DFT results

Calculations on strontium-doped ZrO2, monoclinic P21/c polymorph, 6.25% cation-site substitution, 3.12% of O sites vacant as compensation (on a (111) polar-phase template at +2% epitaxial strain, in its own energetically favored orientation, one Zr30Sr2O62 quasirandom configuration) with r2SCAN+rVV10 yield a mean in-plane stress (tensile positive) of -1.8 GPa.